Simulation summary

| Compound | Case | Method | WGP ER (λ = 190 nm) [dB] | Transmission of the wire grid at 190 nm [%] |
|---|---|---|---|---|
| double perovskite barium yttrium niobate | gap: HSE06, wavelength: 190, period: 100, width: 30, height: 150 | Meep, on r²SCAN with the gap of HSE06 | 45.5 | 27 |